Simulation summary

the first transition state in the aqueous cleavage of the In-P bond of In(OH)2(H2O)-PH2 (a cluster model of InP) by OH⁻, 2 further explicit waters, etchant at 1 mol/L, hydrolysis; at this point: In-P breaks
functional: ωB97M-V/SMD//B3LYP-D4
Wiberg bond index (WBI) for the In-P bond to the departing group: 0.18
IAO charge on the central In atom: 1.51 e
intrinsic atomic orbital (IAO) charge of the departing phosphorus: -0.65 e